Q: What does DFT (LDA) give for Hf_{Y} (next to 3 Si and 3 Te) in Y8Si3PTe4 in R-3m, no. 166 (1 out of 16)?
A: The density of states N(E) averaged over approximately EF ± 0.4 eV is 0.264 states/eV per atom.

Task: estimate the DFT (LDA) result for a neutral Au-on-Ca antisite in CaAuAl in P31m (27-atom cell).
Answer: density of states N(E) averaged over approximately EF ± 0.4 eV 0.513 states/eV per atom

Q: What does DFT (r2SCAN) give for Ni_{Bi}^{0} in nickel platinum bismuth oxide NiPtBi2O8 in P2/m, no. 10 (simulation box of 24 atoms)?
A: The density of states N(E) averaged over approximately EF ± 0.4 eV is 0.406 states/eV per atom, the spin polarisation near the Fermi level is -13.24 % and the highest spin moment of any atom is 1.443 Bohr magnetons.

Task: estimate the DFT (r2SCAN) result for Ba_{Sr} in strontium lanthanum silicide SrLaSi4 in I-4m2, no. 119 (1 out of 9).
Answer: density of states N(E) averaged over approximately EF ± 0.4 eV 0.303 states/eV per atom

Q: What does r2SCAN+SOC give for intermetallic PtAgCu5Al in R3m, no. 160?
A: The density of states N(E) averaged over approximately EF ± 0.4 eV is 0.346 states/eV per atom.

Task: estimate the hybrid DFT (HSE06) result for 1T-ZrTe2 in P-3m1.
Answer: density of states N(E) averaged over approximately EF ± 0.4 eV 0.168 states/eV per atom

Task: estimate the hybrid DFT (HSE06) result for Ru_{Co} in cobalt platinum germanide CoPtGe2 in P2_1/m, no. 11 (1 out of 8).
Answer: density of states N(E) averaged over approximately EF ± 0.4 eV 0.149 states/eV per atom

Task: estimate the DFT (r2SCAN) result for Pd_{Ge} in yttrium germanide Y5Ge3 in P6_3/mcm, no. 193 (1 out of 12).
Answer: density of states N(E) averaged over approximately EF ± 0.4 eV 0.609 states/eV per atom

Q: What does r2SCAN+rVV10 give for a neutral Ti vacancy (14-fold site) in Ti3WCo2 in P4/mmm (24-atom cell)?
A: The density of states N(E) averaged over approximately EF ± 0.4 eV is 0.935 states/eV per atom.

Q: What does DFT (r2SCAN) give for V_{Pt}^{0} in intermetallic MgPt4Pd4 in I4/mmm, no. 139 (simulation box of 27 atoms)?
A: The density of states N(E) averaged over approximately EF ± 0.4 eV is 1.003 states/eV per atom.

Task: estimate the DFT (r2SCAN) result for Al_{Zn} (next to 1 Ca, 1 Pd and 12 Zn) in intermetallic CaPdZn11 in P-1, no. 2 (1 out of 22).
Answer: density of states N(E) averaged over approximately EF ± 0.4 eV 0.302 states/eV per atom

Task: estimate the r2SCAN+SOC result for W_{Nb} in Ta6Nb2CN3 in P2/m, no. 10 (1 out of 4).
Answer: density of states N(E) averaged over approximately EF ± 0.4 eV 0.400 states/eV per atom

Q: What does DFT (r2SCAN) give for intermetallic Ga2Mg3Bi3 in Fmmm, no. 69 (remark: doubtful)?
A: The density of states N(E) averaged over approximately EF ± 0.4 eV is 0.358 states/eV per atom.

Q: What does DFT (LDA) give for the calcium gallium germanide Ca5GaGe2 in I4/mcm, no. 140 (remark: doubtful: the average over energy may be far from the value at the Fermi level itself, and can even change the other way)?
A: The density of states N(E) averaged over approximately EF ± 0.4 eV is 0.644 states/eV per atom.

Task: estimate the rVV10 result for Zr3Ir2NiZn2Ga in Cm, no. 8.
Answer: density of states N(E) averaged over approximately EF ± 0.4 eV 0.645 states/eV per atom

Q: What does rMS-RPBEl give for Pb substituting for Sn (4-fold site) in Ca2Rh4GaSn3 in C222 (1 in 9)?
A: The density of states N(E) averaged over approximately EF ± 0.4 eV is 0.478 states/eV per atom.